Simulation summary

* K₄CaU₃O₁₂ (No. 229): r²SCAN frequency of the most intense Raman mode 732 1/cm, percentage contribution of the strongest mode to the total integrated Raman intensity 68, differential Raman cross section per unit volume of the strongest line 500 ×10⁻⁹ per cm per sr, total Raman scattering efficiency 730 ×10⁻⁹ per cm per sr, orientationally averaged clamped-ion permittivity 4.12
* Ca₂TiO₄ (No. 62): r²SCAN Fröhlich α (electrons) 2.85, e⁻ polaron binding energy 204 meV, polaron mass for electrons 2.0 m_e, Frohlich coupling strength for holes 5.44, polaron binding energy for holes 404 meV, average energy of the polar longitudinal-optic modes 69 meV